Calculated properties

(010)-oriented LaO2 surface (C2/m, monoclinic), 4.1 Å film; r2SCAN; conduction band minimum below the vacuum level: 0.85 eV
MgHfZn2 (Fm-3m, cubic), point defect In_Zn, 1 in 16; GAM; density of states N(E) averaged over approximately E_F ± 0.4 eV: 0.411 states/eV per atom
(100)-oriented Cu2GeSe2Te surface (Imm2, orthorhombic), 8.1 Å film; HSE06 (remark: doubtful: this k-mesh is coarse for a metal); IP: 5.41 eV
Zn10S2TeSe7 (C2), middle pair; HSE06; shortest Te–Te distance: 5.628 Å
In2GaAl3N6 (R3, rhombohedral); HISS; theoretical max. energy gap near E_F: 3.519 eV; theoretical occupied-unoccupied gap: 3.519 eV
Mg2HfIn (P4/mmm), neutral In interstitial, 32-atom cell, from the pure elements; r2SCAN (remark: doubtful); ΔE_f: 2.12 eV
Ti3Ni13 (P-6m2, hexagonal); PBEsol; a: 5.004 Å; c-axis lattice parameter: 8.160 Å
GaGe2Bi (I-42d, tetragonal); r2SCAN; cell volume per atom: 27.5 Å^3/atom